DFT results

MVS run on tetragonal vanadium nitride (space group I4_1md), (110) surface, 6.6 Å film finished: CBM depth below vacuum = 2.9 eV
vdW-DF-cx run on orthorhombic strontium orthosilicate (space group Fddd), (010) surface, 10.2 Å film finished: CBM depth below vacuum = 1.9 eV
r2SCAN+rVV10 run on rhombohedral YScCSe (space group R3m), (11-20) surface, 3.6 Å film finished: CBM depth below vacuum = 2.3 eV
HISS+SOC run on orthorhombic KGeNO (space group Pca2_1), (100) surface, 11.5 Å film finished: CBM depth below vacuum = 1.6 eV
DFT-HSE06 run on Ge2Si3 (space group C2/c), (001) surface, 9.3 Å film, hydrogen-capped finished: CBM depth below vacuum = 3.2 eV
DFT-HSE06 run on tetragonal BaZrN2 (space group P4/nmm), (100) surface, 10.3 Å film finished: CBM depth below vacuum = 1.2 eV
DFT-r2SCAN run on orthorhombic FeGeOSe (space group Pca2_1), 2D sheet, 2 layers (remark: not the ground state; doubtful: the cells may differ in a second way, such as a distortion that only some of them made, so their differences needn't come from the stated change) finished: CBM depth below vacuum = 4.2 eV
HISS run on orthorhombic V2TiO5 (space group Cmcm), (001) surface, 14.6 Å film (remark: doubtful: this k-mesh is coarse for a metal) finished: CBM depth below vacuum = 2.6 eV
HISS run on monoclinic MgZn3SeTe3 (space group Cm), (010) surface, 8.5 Å film finished: CBM depth below vacuum = 3.1 eV
HSE12 run on monoclinic silver sulfite (space group P2_1/c), (001) surface, 4.7 Å film finished: CBM depth below vacuum = 2.8 eV
BEEF-vdW run on SiN2 (space group Pa-3), (110) surface, 9.4 Å film finished: CBM depth below vacuum = 5.1 eV
DFT-r2SCAN run on AgBiOSe (space group P4/nmm), (101) surface, 3.7 Å film finished: CBM depth below vacuum = 3.3 eV